Calculated properties

| Compound | Space group | Case | Method | Mean atomic volume [Å3/atom] |
|---|---|---|---|---|
| Ba<sub>2</sub>SrTi<sub>3</sub>O<sub>9</sub> | Cmmm, No. 65 | -0.5% biaxial strain in the (001) plane | PBEsol | 12 |